Simulation summary

Formula	Space group	Method	Result
Cu3PSSe3	#8	GGA-PBEsol	shear modulus (Hill average) 30.81 GPa; Young's modulus (Hill average) 81.93 GPa; Poisson's ratio (Hill average) 0.330; longitudinal speed of sound in a polycrystal 4.774 km/s; transverse speed of sound in a polycrystal 2.406 km/s; elastic Debye temperature 300.3 K
AlNbO4	F-43m	LDA	shear modulus (Hill average) 18.98 GPa; Young's modulus (Hill average) 53.46 GPa; elastic constant C11 113.3 GPa; elastic constant C12 89.10 GPa; elastic constant C44 25.70 GPa
BaSiSe3	C2/m	PET-MAD-S 1.6 (machine-learned potential)	shear modulus (Hill average) 12.74 GPa; Young's modulus (Hill average) 33.08 GPa; Poisson's ratio (Hill average) 0.298; longitudinal speed of sound in a polycrystal 3.111 km/s; transverse speed of sound in a polycrystal 1.668 km/s; elastic Debye temperature 180.1 K
Al2Ge2O7	C2/m	GGA-PBEsol	shear modulus (Hill average) 73.48 GPa; Young's modulus (Hill average) 192.7 GPa; Poisson's ratio (Hill average) 0.311; longitudinal speed of sound in a polycrystal 7.848 km/s; transverse speed of sound in a polycrystal 4.106 km/s